First-principles data

According to HSE06 on r2SCAN geometries, a Zn atom (bonded to 4 O; to 5 O without the defect; 1.80 Å from the defect) at an O vacancy (charge 0; the missing O was bonded to 1 In and 3 Zn; nearest metals In at 1.6 Å, Zn at 1.8 Å, Zn at 2.2 Å, Zn at 2.6 Å and In at 3.2 Å) in a-InGaZnO$_{4}$ (remark: such values missed their lab check; a learned potential made the glass) has a ⁶⁷Zn quadrupolar coupling constant C_Q of -12.8 MHz.